Compound & Symmetry & Functional & Remark & E_form [eV per atom] \\
\hline
AgCuIn2Bi2 & F222 & BEEF-vdW & doubtful: it includes the strain energy of another functional's geometry & 0.1 \\
AuSb & R-3m & HSE06 & doubtful: it includes the strain energy of another functional's geometry & 0.0 \\
KGeTe3 & P-1 & r²SCAN & - & -0.5 \\
Sn2CuCo & P-6m2 & PET-OMat-S (machine-learned potential) & - & 0.0 \\